DFT results

The reaction Ge2H6(g) → Ge2H5* + H* (dissociative adsorption) at the two atoms of one dimer (bare Si and bare Si) on clean Si(001)-(2×1) surface (2.36 nm² cell) was studied in RPBE//r2SCAN+rVV10 (remark: not checked against measurements), where its precursor-state adsorption energy before reaction (negative = bound) equals 0.05 eV and its reaction energy relative to the separated reactants equals -1.83 eV.
The reaction O-Ta(NMe2)4* + H → O-Ta(NMe2)3* + HNMe2 (ligand's removal by a hydrogen atom; following O-H* + Ta(NMe2)5 → O-Ta(NMe2)4* + HNMe2; the grafted Ta is bonded to one O of the surface) on SiO<sub>2</sub>(101) surface (α-cristobalite) bearing 4.9 OH/nm² as single silanols (1.63 nm² cell) was studied in RPBE//r2SCAN+rVV10 (remark: not checked against measurements; an electron probably moves on adsorption; the surface has already gained unpaired spins), where its precursor-state adsorption energy before reaction (negative = bound) equals -0.59 eV.